Simulation summary

Task: estimate the RPBE//r²SCAN+rVV10 result for the reaction Al(Me2amd)* + 2 F* → Al vacancy + AlF2(Me2amd)(g) (Me2amd = N,N'-dimethylacetamidinate) at a top Al atom (originally bonded to 6 F) on alpha-AlF$_3$ (01-12), 6-fold coordinated site (A = 1.92 nm² per surface cell) (remark: not checked against measurements).
Answer: ΔE$_{des}$ of the etch product 2.84 eV

Q: What does harmonic transition-state theory on RPBE//rev-vdW-DF2 give for SiH$_2$Cl$_2$* dissociating to SiHCl$_2$* and H* on δ-Ni$_2$Si(100) (b < a < c), Ni-terminated and precovered with 22.9 Ni/nm² (lateral cell area: 1.05 nm²) (remark: an adsorbed state may be short-lived; it may split as it lands; the saddle is mainly another motion than the bond's breaking)?
A: The log₁₀ of the forward rate constant k$_f$ (s⁻¹) at 200 °C is 11.4, the log₁₀ of the forward rate constant k$_f$ (s⁻¹) at 300 °C is 11.6 and the log₁₀ of the forward rate constant k$_f$ (s⁻¹) at 400 °C is 11.7.